formula, space group, system, functional, result, measured
ZnMnSeS, P3m1, biaxially strained by +1.6% in the (0001) plane, GGA-PBE, lattice constant a 4.074 Å; lattice constant c 26.02 Å; density 4.108 g/cm³; mean distance to the nearest neighbour 2.447 Å; shortest distance from Zn to its first shell of neighbours 2.365 Å; longest distance from Zn to its first shell of neighbours 2.496 Å, -
TaCrN2, P-6m2, at 6 GPa, r²SCAN, lattice constant a 2.849 Å; lattice constant c 5.405 Å; density 11.40 g/cm³; mean distance to the nearest neighbour 2.104 Å; mean distance from the Cr site to its 6 nearest neighbours 2.079 Å, -
GaFeO3, R-3, -, GGA-PBEsol, lattice constant a 5.030 Å; lattice constant c 13.54 Å; density 5.828 g/cm³; mean distance to the nearest neighbour 1.933 Å, "GaFeO3 (orthorhombic, Pna21): density = 5.53 g/cm³ (single crystal, X-ray density, Ga(2-x)Fe(x)O3 with x near 1, X-ray diffraction)"
HfZr2N3, Immm, -, GGA-PBEsol, lattice constant a 3.205 Å; lattice constant b 4.530 Å; lattice constant c 9.627 Å; density 9.575 g/cm³; mean distance to the nearest neighbour 2.248 Å, -